PET-OMat-S (machine-learned potential) run on monoclinic Sb2ScAlO6 [C2/m] finished: G_VRH = 68.81 GPa, E_VRH = 172.6 GPa, Poisson's ratio (Voigt–Reuss–Hill average) = 0.254, polycrystalline longitudinal sound velocity = 6.271 km/s, v_t (polycrystal) = 3.601 km/s, Debye temperature Θ_D from the average sound velocity = 508.1 K
PBEsol run on CdHg4ZnTe6 [Cm] (remark: doubtful) finished: G_VRH = 13.73 GPa, E_VRH = 37.22 GPa, Poisson's ratio (Voigt–Reuss–Hill average) = 0.356, polycrystalline longitudinal sound velocity = 2.903 km/s, v_t (polycrystal) = 1.374 km/s, Debye temperature Θ_D from the average sound velocity = 143.2 K
PBEsol run on orthorhombic SiSn [Imm2] finished: G_VRH = 34.75 GPa, E_VRH = 87.44 GPa, Poisson's ratio (Voigt–Reuss–Hill average) = 0.258, Vickers hardness predicted by an empirical model = 5.247 GPa, polycrystalline longitudinal sound velocity = 4.839 km/s, v_t (polycrystal) = 2.763 km/s
PBE run on Al2PSb [P-4m2] finished: G_VRH = 36.20 GPa, E_VRH = 91.14 GPa, C11 = 119.0 GPa, C12 = 24.58 GPa, C13 = 45.78 GPa
PET-OMat-S (machine-learned potential) run on Sn5Si3 [R3m] finished: G_VRH = 28.92 GPa, E_VRH = 71.69 GPa, C11 = 87.00 GPa, C12 = 26.15 GPa, C13 = 22.05 GPa, C33 = 98.39 GPa
EAM (force field) run on orthorhombic FePd2Pt [Pmmm] finished: G_VRH = 64.44 GPa, E_VRH = 176.6 GPa, Poisson's ratio (Voigt–Reuss–Hill average) = 0.370, polycrystalline longitudinal sound velocity = 4.744 km/s, v_t (polycrystal) = 2.152 km/s, Debye temperature Θ_D from the average sound velocity = 300.9 K
PET-OMat-S (machine-learned potential) run on tetragonal AgLi2N [P4/mmm] finished: G_VRH = 22.63 GPa, E_VRH = 58.65 GPa, C11 = 90.01 GPa, C12 = 7.61 GPa, C13 = 18.68 GPa, C33 = 193.8 GPa
PBE run on tetragonal NaLaZr2O6 [P4/mmm] finished: G_VRH = 75.30 GPa, E_VRH = 194.8 GPa, C11 = 291.5 GPa, C12 = 62.70 GPa, C13 = 98.95 GPa
SevenNet-l3i5+D3(BJ) (machine-learned potential) run on monoclinic HfPtS4 [P2/m] finished: G_VRH = 26.22 GPa, E_VRH = 67.86 GPa, Poisson's ratio (Voigt–Reuss–Hill average) = 0.294
PET-OMat-S (machine-learned potential) run on NaFeP2S7 [C2] finished: G_VRH = 8.02 GPa, E_VRH = 20.57 GPa, Poisson's ratio (Voigt–Reuss–Hill average) = 0.282, polycrystalline longitudinal sound velocity = 3.437 km/s, v_t (polycrystal) = 1.894 km/s, Debye temperature Θ_D from the average sound velocity = 215.9 K
PBEsol run on tetragonal strontium chromate [I41/amd] finished: G_VRH = 21.15 GPa, E_VRH = 57.35 GPa, C11 = 122.9 GPa, C12 = 16.99 GPa, C13 = 38.86 GPa
PET-MAD-S 1.6 (machine-learned potential) run on rhombohedral Li2Ca4AgCd [R-3m] finished: G_VRH = 16.64 GPa, E_VRH = 41.36 GPa, C11 = 50.63 GPa, C12 = 16.19 GPa, C13 = 13.20 GPa, C33 = 54.51 GPa
PET-OMAD-S (machine-learned potential) run on tetragonal Nb2SiC [P4/mmm] finished: G_VRH = 89.53 GPa, E_VRH = 234.7 GPa, C11 = 330.7 GPa, C12 = 197.6 GPa, C13 = 94.89 GPa, C33 = 424.2 GPa
PET-MAD-S 1.6 (machine-learned potential) run on orthorhombic Mg5Cd3S8 [P222] finished: G_VRH = 18.88 GPa, E_VRH = 51.24 GPa, relative energy E_rel (reference: P-4 ordering) = 0.928 meV atom⁻¹
SevenNet-l3i5 (machine-learned potential) run on tetragonal HfTaNbC3 [I4mm] finished: G_VRH = 164.2 GPa, E_VRH = 411.7 GPa, C11 = 491.4 GPa, C12 = 235.1 GPa, C13 = 114.5 GPa, C33 = 599.9 GPa
PET-OMAD-S+D3(BJ) (machine-learned potential) run on trigonal W2Se3Te [P-3m1], P-3m1 order with 24% unlike pairs finished: G_VRH = 47.21 GPa, E_VRH = 116.2 GPa, largest normal-mode wavenumber at the simulation cell's Brillouin-zone center = 304.3 1/cm, energy relative to the P3m1 ordering with 6% unlike pairs = 0.656 meV atom⁻¹, Poisson's ratio (Voigt–Reuss–Hill average) = 0.230
Stillinger-Weber (force field) run on CdZn3S2Se2 [R3m] finished: G_VRH = 33.42 GPa, E_VRH = 86.98 GPa, C11 = 119.8 GPa, C12 = 48.50 GPa, C13 = 48.47 GPa, C33 = 126.7 GPa
EAM (force field) run on orthorhombic W7Co [Cmmm] finished: G_VRH = 135.8 GPa, E_VRH = 347.6 GPa, Poisson's ratio (Voigt–Reuss–Hill average) = 0.280, polycrystalline longitudinal sound velocity = 4.979 km/s, v_t (polycrystal) = 2.751 km/s, Debye temperature Θ_D from the average sound velocity = 365.5 K
PET-MAD-S 1.6 (machine-learned potential) run on orthorhombic GeSn4C [Imm2] finished: G_VRH = 23.86 GPa, E_VRH = 63.20 GPa
PBEsol run on stannite silver zinc tin sulfide finished: G_VRH = 18.90 GPa, E_VRH = 51.76 GPa, total-energy difference E − E_Pmn21 = 7.04 meV atom⁻¹, Poisson's ratio (Voigt–Reuss–Hill average) = 0.370, polycrystalline longitudinal sound velocity = 4.305 km/s, v_t (polycrystal) = 1.958 km/s
SevenNet-0 (machine-learned potential) run on monoclinic Co3PdSiGe [Pm] finished: G_VRH = 44.40 GPa, E_VRH = 122.8 GPa
PET-MAD-S 1.6 (machine-learned potential) run on tetragonal CdHgTe2 [P-4m2] finished: G_VRH = 9.30 GPa, E_VRH = 25.80 GPa, C11 = 56.29 GPa, C12 = 23.56 GPa, C13 = 35.12 GPa, C33 = 44.33 GPa
PET-OMat-S (machine-learned potential) run on tetragonal CdSnO2 [P4/mmm] finished: G_VRH = 36.04 GPa, E_VRH = 97.49 GPa, C11 = 153.9 GPa, C12 = 88.90 GPa, C13 = 85.13 GPa, C33 = 166.3 GPa
PET-OMat-S (machine-learned potential) run on tetragonal Mg3SSe2 [I-4m2] finished: G_VRH = 16.55 GPa, E_VRH = 44.52 GPa, C11 = 75.22 GPa, C12 = 27.56 GPa, C13 = 41.28 GPa, C33 = 60.28 GPa
MACE-MPA-0 (machine-learned potential) run on orthorhombic Na12In2CuAgO8 [Amm2] finished: G_VRH = 14.03 GPa, E_VRH = 37.15 GPa
Stillinger-Weber (force field) run on Zn6SSe2Te3 [P3m1] finished: G_VRH = 33.65 GPa, E_VRH = 88.97 GPa, C11 = 147.6 GPa, C12 = 69.78 GPa, C13 = 51.65 GPa, C33 = 117.4 GPa
EAM (force field) run on hcp copper [P63/mmc] finished: G_VRH = 45.02 GPa, E_VRH = 122.2 GPa, C11 = 221.4 GPa, C12 = 127.5 GPa, C13 = 80.80 GPa, C33 = 265.0 GPa [measured: Cu (Fm-3m): Young's modulus 130 GPa (soft); Cu (fcc, Fm-3m): shear modulus 48.3 GPa]
PET-OMAD-S (machine-learned potential) run on monoclinic Pb3As2O8 [C2] finished: G_VRH = 22.29 GPa, E_VRH = 55.17 GPa, Poisson's ratio (Voigt–Reuss–Hill average) = 0.238, polycrystalline longitudinal sound velocity = 2.941 km/s, v_t (polycrystal) = 1.725 km/s, Debye temperature Θ_D from the average sound velocity = 229.1 K
PET-OMAD-S (machine-learned potential) run on CsCl-type ScRu finished: G_VRH = 48.80 GPa, E_VRH = 131.3 GPa, C11 = 227.2 GPa, C12 = 98.07 GPa, C44 = 40.43 GPa, Poisson's ratio (Voigt–Reuss–Hill average) = 0.345 [measured: Young's modulus 155 GPa (B2)]
MACE-MPA-0 (machine-learned potential) run on rhombohedral GaLu3O6 [R3] finished: G_VRH = 68.47 GPa, E_VRH = 179.4 GPa, C11 = 280.9 GPa, C12 = 141.3 GPa, C13 = 99.39 GPa, C33 = 207.8 GPa
MACE-MPA-0+D3(BJ) (machine-learned potential) run on Mo4SeS7 [Cm] finished: G_VRH = 43.75 GPa, E_VRH = 111.4 GPa, Poisson's ratio (Voigt–Reuss–Hill average) = 0.273
PET-OMat-S (machine-learned potential) run on Li2Ag4PtNi [R-3m] finished: G_VRH = 20.52 GPa, E_VRH = 57.14 GPa, C11 = 140.6 GPa, C12 = 70.63 GPa, C13 = 52.13 GPa, C33 = 164.4 GPa